Simulation summary

Compound; Case; Theory; Remark; ΔE_pen of the molecule through the layer, relative to the free gas-phase molecule [eV]
SiH₃Cl adsorbed on a silicon-terminated NbSi₂(101̄2) slab precovered with 6.5 bromine atoms per nm²; supercell area of 1.53 nm²; optB88-vdW//rev-vdW-DF2; "a rough estimate, and no saddle; the path's top lies elsewhere"; 0.53